First-principles data

formula & space group & system & method & remark & result & expt. \\
\hline
Ba4GaO & Pmn21 & (100) surface, 10.6 Å film & DFT (PBEsol) & - & WF 1.93 eV & - \\
NbMo3Co3 & P-6m2 & - & DFT-LDA & - & mean density of states in a window of roughly ±0.4 eV centred on E_F 1.088 states/eV per atom & - \\
InGa₃As₂Sb₂ & Pmm2 & neutral interstitial In (Inᵢ), pure-element reservoirs, 32-atom supercell & DFT-LDA & doubtful: it includes the strain energy of another functional's geometry & defect formation energy 2.07 eV & - \\
InAlN2 & Pna21 & (010) surface, 10.0 Å film & DFT-LDA & doubtful: it includes the strain energy of another functional's geometry & E_surf 2.14 J/m2 & - \\
InGa₂AlP₄ & P1 & neutral In on the Al site (In_{Al}), cell size N_atoms = 48 & r2SCAN meta-GGA & - & mean outward NN displacement Δr around the defect 0.142 Å; largest displacement of a host atom 0.144 Å & - \\
Pt13Ag3 & P-6m2 & neutral Pt vacancy (next to 2 Ag and 10 Pt), 48-atom cell & HSE06 hybrid DFT & - & mean density of states in a window of roughly ±0.4 eV centred on E_F 0.727 states/eV per atom & - \\
6R-TaS2 & R3m & Ge substituting for Ta (site 2 of 2), 1 in 8 & DFT-LDA & - & mean density of states in a window of roughly ±0.4 eV centred on E_F 0.421 states/eV per atom & - \\
Sr₂PtNSb & P4/mmm & substitutional Ca impurity at the Sr site (Ca_{Sr}), site fraction 1/12 & DFT-LDA & doubtful: it includes the strain energy of another functional's geometry & ΔE_sub 0.14 eV & - \\
Fe₂Ir & C2/m & - & PBEsol+DMFT & - & largest long-lived d-shell local moment in the paramagnetic state 2.276 μ_B; maximum instantaneous local moment of a d shell 2.617 μ_B & - \\
Ti₂V₃C₄ & C2/m & substitutional Sn impurity at the vanadium site (Sn_{V}) (6-fold site), site fraction 1/9 & r2SCAN meta-GGA & - & mean density of states in a window of roughly ±0.4 eV centred on E_F 0.457 states/eV per atom & - \\
RhPt2Cu5 & I4/mmm & - & MACE-MPA-0 (machine-learned potential) & - & average volume per atom 13.3 Å^3/atom & - \\
MgSc₃Pd₂ & - & (110) surface slab, ca. 12 Å thick, outermost magnesium exchanged for cadmium & vdW-DF-C09 & - & mean density of states in a window of roughly ±0.2 eV centred on E_F 0.881 states/eV per atom & - \\
Zr₂Ti₂GeSi & P4mm & substitutional Al impurity at the Si site (Al_{Si}), site fraction 1/4 & r2SCAN meta-GGA & - & mean density of states in a window of roughly ±0.4 eV centred on E_F 0.830 states/eV per atom & - \\
Hf₂SSe₃ & Pmn2₁ & - & DFT-LDA & doubtful: it includes the strain energy of another functional's geometry & ΔH_f -1.40 eV/atom & - \\
SnS2 & I-42d & (110) surface, 6.1 Å film & MS0 & - & CBM depth below vacuum 5.28 eV & SnS2 (P-3m1): electron affinity 4.16 eV (single crystal, 300 K, slight surface contamination, possible band bending, XPS and IPES) \\
Nb₄Pt & Fmmm & (100) surface, 5.2 Å thick film & WC & - & WF 3.53 eV & - \\
La₄Zn₂In & R-3m & (0001) surface, 8.4 Å thick film & HSE03 & - & WF 2.33 eV & - \\
Hf₃Au₂CuAl₃ & P-62m & (10-10) surface, 17.5 Å thick film & HSE06 hybrid DFT & - & theoretical band-gap energy 0.00 eV & - \\
W₂RuNi & P4/mmm & substitutional Ir impurity at the Ru site (Ir_{Ru}), site fraction 1/8 & vdW-DF-C09 & doubtful: it includes the strain energy of another functional's geometry & ΔE_sub -0.55 eV & - \\
Mn₂TiSe₄ & Cm & (010) surface, 5.2 Å thick film & r2SCAN meta-GGA & - & VBM depth below vacuum 5.52 eV & - \\
DySI & Pmmn & two-dimensional (2D) nanosheet, layer number N = 1 & r²SCAN+D3(BJ) & not the ground state & CBM depth below vacuum 5.95 eV & - \\
MgNbPt2 & P4/mmm & (110) surface, 10.1 Å film & MS-PBEl & - & theoretical band-gap energy 0.00 eV & - \\
Al₅AsTeSe₃ & Imm2 & - & r²SCAN-L & - & mean density of states in a window of roughly ±0.4 eV centred on E_F 0.342 states/eV per atom & - \\
Cd8S6SeTe & R3m & neutral Te interstitial, 48-atom cell & SG4 & - & theoretical energy gap between occupied and unoccupied states 0.104 eV & - \\
ScBi₂SbTe₆ & Pm & two-dimensional (2D) nanosheet, 2L & r²SCAN+D3(BJ) & doubtful & VBM depth below vacuum 5.50 eV & - \\
IrCo₁₄Ni & P4/mmm & neutral vacant Co site (Vac_{Co}) (site 1 of 5), cell size N_atoms = 32 & DFT (PBEsol) & - & mean outward NN displacement Δr around the defect -0.030 Å; largest displacement of a host atom 0.040 Å & - \\
Hf₄Ta₂Al₃C₃ & C2/c & neutral Al on the Ta site (Al_{Ta}), cell size N_atoms = 24 & r²SCAN+SOC & - & mean density of states in a window of roughly ±0.4 eV centred on E_F 0.327 states/eV per atom & - \\
BaAu₂GaSi & P4/nmm & - & MACE-MPA-0 (machine-learned potential) & - & average volume per atom 22.8 Å^3/atom & - \\
InRhF₆ & C2/m & - & r²SCAN-L & doubtful: it includes the strain energy of another functional's geometry & ΔH_f -2.12 eV/atom & - \\
WC-type tantalum nitride & - & substitutional K impurity at the Ta site (K_{Ta}), site fraction 1/18 & r2SCAN meta-GGA & - & ΔE_sub 7.46 eV & - \\
K₅CoSeO₂ & P4/mmm & neutral vacant O site (Vac_{O}), cell size N_atoms = 36 & r²SCAN50 & - & total spin moment per cell 8 μ_B; maximum spin magnetic moment on a single atom 2.425 μ_B & - \\
Ba₂Ag & P-3m1 & - & TM & - & mean density of states in a window of roughly ±0.2 eV centred on E_F 1.158 states/eV per atom & - \\